Task: estimate the TM result for LiIrS2 (P-3m1).
Answer: average volume per atom 15.5 Å³ per atom

Q: What does HSE06 give for TiAuNiGa (F-43m) (on the lattice of TiPdNiGa)?
A: The net magnetization is 0.00 μB per atom.

Task: estimate the LDA result for MgMnSe2 (P-4m2) (at 3 GPa).
Answer: average volume per atom 23.7 Å³ per atom

Q: What does PBEsol give for PbHfSiO5 (C2/c) (+0.75% biaxial strain in the (100) plane)?
A: The average volume per atom is 13.7 Å³ per atom.